* Cs2Sn2Bi2I3Br9 (P1): PBEsol mean interatomic distance between iodine and its 2 nearest neighbouring atoms 3.122 angstrom
* Cr3V (010) (Cmcm), 8.0 Å film: r²SCAN E_surf 3.42 J m-2
* W4NbS10 (Cm), 2D form, 2 layers: rVV10 near-Fermi-level density of states (DOS, window half-width ≈ 0.2 eV) 0.273 states/eV per atom
* Co3Ti2Y (110) (P4/mmm), 10.5 Å film: PBEsol near-Fermi-level density of states (DOS, window half-width ≈ 0.2 eV) 0.915 states/eV per atom
* BaZnGa (P63/mmc): r²SCAN+D4 near-Fermi-level density of states (DOS, window half-width ≈ 0.4 eV) 0.788 states/eV per atom
* CdPb3S2Se2 (11-20) (R-3m), 10.4 Å film: r²SCAN calculated smallest direct gap 0.951 eV
* SnPd4Mg5 (110) (P4/mmm), 8.8 Å film: r²SCAN near-Fermi-level density of states (DOS, window half-width ≈ 0.2 eV) 0.355 states/eV per atom
* Ga4Pd3PtSr2 (P-4m2): HSE06 near-Fermi-level density of states (DOS, window half-width ≈ 0.4 eV) 0.404 states/eV per atom